Computed values

compound & space group & case & method & mean nearest-neighbour distance [Å] & film thickness measured between the outermost atomic centers [Å] & closest atom–atom distance [Å] \\
\hline
wurtzite InAs(10-10) surface & P6$_{3}$mc & 7.4 Å film & r2SCAN meta-GGA & 2.599 & 5.610 & 2.561 \\
monoclinic MgSiO$_{3}$(0 0 1) surface & C2/m & 11.0 Å film & DFT (PBEsol) & 1.697 & 9.973 & 1.589 \\
trigonal MnZnSe$_{2}$(10-10) surface & P-3m1 & 6.5 Å film & DFT (PBEsol) & 2.600 & 5.401 & 2.585 \\
rhombohedral Sr$_{2}$N(11-20) surface & R-3m & 7.7 Å film & DFT (PBE) & 2.384 & 5.931 & 2.344 \\
fcc Pd(0 0 1) surface & - & 3.9 Å film & DFT (PBEsol) & 2.691 & 1.869 & 2.691 \\
tetragonal MgCuAs(0 0 1) surface & P4/nmm & 6.3 Å film & DFT (PBE) & 2.684 & 3.750 & 2.654 \\
cubic RbAu(1 1 0) surface & Pm-3m & 17.8 Å film & DFT (PBE) & 3.590 & 14.79 & 3.573 \\
cubic HfP(0 0 1) surface & Fm-3m & 13.1 Å film & DFT (PBE) & 2.564 & 10.85 & 2.477 \\